First-principles data

formula; system; method; remark; initial-state chemical shift of the Ga 1s binding energy from its mean in the defect-free film [eV]; initial-state ΔBE(Ga 1s) vs. the same atom without the defect [eV]
a-InGaZnO₄ (low density, 5.53 g/cc); "Ga atom (bonded to 4 O; 3.68 Å from the defect) at an O vacancy holding two H (charge 0; as two H on metals; the missing O was bonded to 2 In, 1 Ga and 1 Zn; nearest metals Ga at 1.7 Å, Zn at 2.1 Å, In at 2.5 Å, In at 2.8 Å and Ga at 2.9 Å)"; r2SCAN; "not checked against measurements; a learned potential made the glass; with the core hole its sign may differ"; 0.01; -0.14